Computed values

With r²SCAN+rVV10, we obtain for Ga2 Mg2 S3 Se2 (space group #164) a m_n* parallel to the (001) plane of 0.15 mₑ and an electron effective mass along c of 0.43 mₑ.